Computed values

HSE06 run on tetragonal Hf3Al2 (space group P42/mnm, No. 136), (100)-oriented surface, 3.7 Å film (remark: doubtful: it includes the strain energy of another functional's geometry) finished: surface energy = 2.16 J/m2
EAM (force field) run on WPt12 (space group Im-3), (001) surface, 11.1 Å film finished: surface energy = 2.42 J/m2
MACE-MPA-0 (machine-learned potential) run on Pd2Ni (space group I4/mmm), (001) surface, 5.4 Å film finished: surface energy = 1.47 J/m2
r²SCAN+D3(BJ)-ATM run on tetragonal ZrNbGa (space group P4/nmm, No. 129), (100)-oriented surface, 5.7 Å film finished: surface energy = 2.47 J/m2
PET-OMAD-S (machine-learned potential) run on hexagonal Mg4Pd2GaAl (space group P-6m2, No. 187), (11-20)-oriented surface, 8.8 Å film finished: surface energy = 1.11 J/m2
vdW-DF-cx run on Ti2Ni2Al (space group P4/mbm), (101) surface, 9.6 Å film (remark: doubtful: it includes the strain energy of another functional's geometry) finished: surface energy = 2.60 J/m2
PBEsol run on Hf2TaC2N (space group P3m1), (11-20) surface, 8.0 Å film finished: surface energy = 3.42 J/m2
r²SCAN+rVV10 run on tetragonal MgVCo2 (space group P4/mmm, No. 123), (110)-oriented surface, 8.1 Å film (remark: doubtful: it includes the strain energy of another functional's geometry) finished: surface energy = 2.35 J/m2
HSE06 run on hexagonal ZrCuAl (space group P-62m, No. 189), (10-10)-oriented surface, 22.7 Å film (remark: doubtful: it includes the strain energy of another functional's geometry) finished: surface energy = 2.19 J/m2
PET-OMAD-S (machine-learned potential) run on rhombohedral Ti2ZrMoC4 (space group R3m, No. 160), (11-20)-oriented surface, 4.7 Å film finished: surface energy = 3.47 J/m2
PBEsol run on hexagonal MoZn3 (space group P63/mmc, No. 194), (0001)-oriented surface, 6.6 Å film finished: surface energy = 1.87 J/m2
PBEsol run on YRuCo2Ga4 (space group R-3m), (10-10) surface, 4.7 Å film finished: surface energy = 1.70 J/m2
EAM (force field) run on orthorhombic Co3PdNi (space group Cmcm, No. 63), (001)-oriented surface, 8.1 Å film finished: surface energy = 1.71 J/m2
HSE06 run on monoclinic lanthanum niobate (LaNbO4) (space group P2/c, No. 13), (010)-oriented surface, 17.0 Å film finished: surface energy = 1.01 J/m2
r²SCAN+SOC run on hexagonal Sr3RhIn3Sn2 (space group P-62m, No. 189), (10-10)-oriented surface, 13.3 Å film (remark: doubtful: it includes the strain energy of another functional's geometry) finished: surface energy = 0.69 J/m2
PET-OMat-S+D3(BJ) (machine-learned potential) run on BaAg2SnS2Se2 (space group C2), (100) surface, 4.1 Å film finished: surface energy = 0.43 J/m2